Al1 Cu2 Ni1 (P4/mmm, tetragonal) was studied in DFT (r2SCAN), where its resistivity times mean free path, ρλ (in the basal plane) equals 7.405 10⁻¹⁶ Ω m² and its resistivity times mean free path, ρλ (along c) equals 8.423 10⁻¹⁶ Ω m².

Within SG4, Co1 Si2 Zr1 (R-3m, rhombohedral) is found to have a resistivity times mean free path, ρλ (in the basal plane) of 9.299 10⁻¹⁶ Ω m² and a resistivity times mean free path, ρλ (along c) of 17.21 10⁻¹⁶ Ω m².

Within r²SCAN+SOC, B1 hafnium(III) nitride (uniaxially strained by +1.6% along [111], zero transverse strain) is found to have a resistivity times mean free path, ρλ (in the basal plane) of 6.864 10⁻¹⁶ Ω m², a resistivity times mean free path, ρλ (along c) of 6.858 10⁻¹⁶ Ω m², an energy relative to the unstrained cell of 3.930 meV/atom and a uniaxial stress, positive in tension of 6.794 GPa.

Ba2SrAg (P4/mmm) was studied in DFT (r2SCAN), where its resistivity times mean free path, ρλ (in the basal plane) equals 22.00 10⁻¹⁶ Ω m² and its resistivity times mean free path, ρλ (along c) equals 30.02 10⁻¹⁶ Ω m².

Within DFT (r2SCAN), In1 Mg1 Zr2 (P4/mmm, tetragonal) (fixed Zr2InAl cell) is found to have a resistivity times mean free path, ρλ (in the basal plane) of 9.789 10⁻¹⁶ Ω m².

Al1 Ga2 Hf1 (I4/mmm, tetragonal) (fixed TaGa2Al cell) was studied in DFT (r2SCAN), where its resistivity times mean free path, ρλ (in the basal plane) equals 14.88 10⁻¹⁶ Ω m² and its resistivity times mean free path, ρλ (along c) equals 14.32 10⁻¹⁶ Ω m².

Within DFT-PBEsol, Ba1 Mg1 Sr2 (P4/mmm, tetragonal) (fixed BaSr2Zn cell) is found to have a resistivity times mean free path, ρλ (in the basal plane) of 17.88 10⁻¹⁶ Ω m² and a resistivity times mean free path, ρλ (along c) of 26.86 10⁻¹⁶ Ω m².

Ag1 Sc4 Zn1 (P4/mmm, tetragonal) was studied in DFT-PBEsol, where its resistivity times mean free path, ρλ (in the basal plane) equals 12.89 10⁻¹⁶ Ω m², its resistivity times mean free path, ρλ (along c) equals 17.04 10⁻¹⁶ Ω m², its Poisson's ratio (Hill average) equals 0.298, its longitudinal speed of sound in a polycrystal equals 4.922 km/s, its transverse speed of sound in a polycrystal equals 2.641 km/s and its elastic Debye temperature equals 320.3 K.